Formula, Symmetry, Theory, Heat of formation [eV/atom]
Sr5GeAs2, "Pnma, No. 62", DFT (r2SCAN), -1.07
Mn2La2Ge2N, "C2/m, No. 12", DFT (r2SCAN), -0.91